Relaxed structures from a DFT study of the gas-phase reaction Si(CH3)3(OCH3) + SiCl(OSiH3)3 → SiCl(CH3)3 + Si(OCH3)(OSiH3)3; second reactant: a molecular model of a chloride, surface modeled: silica

They can include metastable forms and fragments. Learned potentials proposed many of the starting structures.

The reactants' complex (4 C, 1 Cl, 21 H, 4 O and 5 Si atoms, singlet), relaxed in ωB97X-D3(BJ):
35
pbc="F F F"
C -0.638 1.398 1.714
H -1.381 0.65 2.027
H -0.341 1.993 2.595
H -1.12 2.066 0.98
O 0.479 0.725 1.158
Si 1.619 1.573 0.286
C 0.904 2.07 -1.366
H 0.004 2.694 -1.245
H 0.635 1.184 -1.962
H 1.637 2.657 -1.943
C 3.08 0.442 0.081
H 3.871 0.946 -0.497
H 2.801 -0.479 -0.45
H 3.499 0.16 1.06
C 2.102 3.109 1.237
H 2.91 3.644 0.71
H 2.468 2.856 2.245
H 1.258 3.809 1.345
Si 0.311 -2.066 2.121
H 1.619 -1.907 1.452
H 0.222 -3.448 2.664
H 0.142 -1.115 3.242
O -0.942 -1.906 1.06
Si -1.283 -1.611 -0.477
Cl 0.422 -1.775 -1.606
O -1.92 -0.146 -0.672
Si -2.63 0.741 -1.859
H -1.862 0.614 -3.122
H -2.645 2.155 -1.414
H -4.021 0.272 -2.074
O -2.331 -2.706 -1.045
Si -2.233 -4.296 -1.468
H -1.196 -4.975 -0.649
H -1.884 -4.409 -2.905
H -3.557 -4.915 -1.223

The reactants' complex (4 C, 1 Cl, 21 H, 4 O and 5 Si atoms, singlet), relaxed in ωB97X-D3(BJ):
35
pbc="F F F"
C 2.118 -0.61 -0.107
H 2.563 -0.721 -1.111
H 2.89 -0.226 0.581
H 1.8 -1.602 0.245
O 0.982 0.24 -0.136
Si 1.13 1.83 -0.629
C 1.767 1.875 -2.385
H 1.096 1.324 -3.063
H 2.774 1.439 -2.472
H 1.825 2.916 -2.742
C 2.328 2.716 0.499
H 2.4 3.779 0.216
H 3.342 2.29 0.444
H 1.992 2.669 1.547
C -0.562 2.588 -0.521
H -0.517 3.643 -0.839
H -0.953 2.557 0.506
H -1.279 2.065 -1.171
Si -3.785 -3.696 1.034
H -4.912 -3.098 1.791
H -3.684 -5.142 1.344
H -4.011 -3.507 -0.422
O -2.373 -2.978 1.481
Si -1.505 -1.733 0.932
Cl -2.772 -0.137 0.691
O -0.877 -2.112 -0.501
Si -0.732 -1.533 -2.033
H -1.236 -0.147 -2.147
H -1.539 -2.411 -2.919
H 0.684 -1.607 -2.458
O -0.386 -1.373 2.025
Si 0.221 -0.1 2.869
H -0.129 -0.299 4.299
H -0.354 1.184 2.411
H 1.696 -0.082 2.742

The reactants' complex (4 C, 1 Cl, 21 H, 4 O and 5 Si atoms, singlet), relaxed in ωB97X-D3(BJ):
35
pbc="F F F"
C -0.947 -2.444 1.035
H -1.914 -2.037 0.689
H -0.989 -3.546 0.969
H -0.819 -2.16 2.09
O 0.139 -1.929 0.294
Si 0.148 -1.919 -1.364
C -0.4 -3.588 -2.009
H 0.228 -4.396 -1.601
H -0.321 -3.621 -3.108
H -1.448 -3.804 -1.746
C -1.03 -0.615 -2.009
H -2.059 -0.8 -1.661
H -0.732 0.391 -1.679
H -1.05 -0.621 -3.111
C 1.903 -1.56 -1.863
H 1.986 -1.409 -2.951
H 2.267 -0.653 -1.358
H 2.564 -2.395 -1.58
Si 1.613 2.474 -0.84
H 2.512 3.368 -0.067
H 2.345 1.889 -1.987
H 0.447 3.253 -1.332
O 1.094 1.231 0.108
Si 0.333 1.173 1.533
Cl 1.329 -0.05 2.81
O -1.188 0.668 1.375
Si -2.615 1.293 0.85
H -3.483 0.166 0.436
H -2.382 2.202 -0.3
H -3.266 2.045 1.951
O 0.324 2.673 2.16
Si 1.169 3.491 3.315
H 0.845 4.929 3.16
H 0.768 3.025 4.664
H 2.626 3.279 3.125
